formula & case & functional & remark & peak cross-section of the O K-edge absorption (1st of 2 peaks) [Mb] & peak cross-section of the O K-edge absorption (2nd of 2 peaks) [Mb] \\
\hline
amorphous InGaZnO4 of low density (5.24 g/cm³) & O atom (neighbours Ga at 1.84 Å (which has 4 O), Ga at 1.85 Å (4 O), In at 2.16 Å (5 O); 2.94 Å from the defect) at an O vacancy (charge 0; the missing O was bonded to 2 Ga and 1 Zn; nearest metals Zn at 1.4 Å, Ga at 1.7 Å, Ga at 2.8 Å, Ga at 3.6 Å and In at 3.7 Å), 1 eV broadening, energy scale calibrated to ZnO's measured peak & r²SCAN with half a core hole & not checked against measurements; a learned potential made the glass & 1.04 & 1.01 \\